1. TiNiB4 (space group Cmmm): PBEsol lowest optical phonon at the zone centre (negative if imaginary) 86.37 cm⁻¹, electron-phonon coupling constant λ 0.397, electrons' mean free path at 300 K 5.220 nm
2. triclinic Zn$_9$Al$_2$Ga intermetallic (space group P-1): WC density of states within about 0.4 eV of the Fermi level 0.279 states/eV per atom
3. monoclinic Y$_5$LuN$_6$ (yttrium lutetium nitride) (space group C2/m): PBEsol volume 14 Å³ per atom
4. CsSbTeO6 (space group P312): MACE-MPA-0 (machine-learned potential) lowest optical phonon at the zone centre (negative if imaginary) 37.72 cm⁻¹
5. monoclinic Zr$_4$PdPtSi$_4$ (zirconium palladium platinum silicide) (space group C2/m): PBEsol density of states within about 0.4 eV of the Fermi level 0.571 states/eV per atom, shear modulus (Hill average) 101.9 GPa, Young's modulus (Hill average) 255.1 GPa, highest zone-centre vibration of the computed cell 452.8 cm⁻¹, energy of mixing from Zr2PtSi2 and Zr2PdSi2 in the Immm structure -1.277 meV/atom, Poisson's ratio (Hill average) 0.252
6. tetragonal LaSnO (lanthanum tin oxide) (space group P4/nmm): MS2 energy of formation -2.3 eV per atom
7. orthorhombic ordered Sn$_{0.2}$Ge$_{0.8}$ (space group Imma): PET-OMat-S (machine-learned potential) bulk modulus 50 GPa
8. rhombohedral SnHg$_3$ZnS$_5$ (tin mercury zinc sulfide) (space group R3m): HSE06 calculated band gap 0.9 eV
9. cubic TaCr$_2$Mn intermetallic (space group F-43m): MACE-MPA-0 (machine-learned potential) lowest optical phonon at the zone centre (negative if imaginary) 205.2 cm⁻¹
10. rhombohedral VAlO$_2$ (vanadium aluminum oxide) (space group R-3m): r2SCAN (remark: doubtful: the cells may be in different spin or electronic states, so their differences needn't come from the stated change) density 4.376 g/cm³, lattice constant a 2.794 Å, lattice constant c 18.51 Å
11. orthorhombic BaSr$_3$Bi$_2$O (barium strontium bismuth oxide) (space group Immm): LDA hole mass (harmonic mean over directions) 0.168 m_e
12. monoclinic Hf$_2$ZrS$_2$Te$_2$Se$_2$ (space group C2/m): r²SCAN+D3(BJ) energy of formation -1.5 eV per atom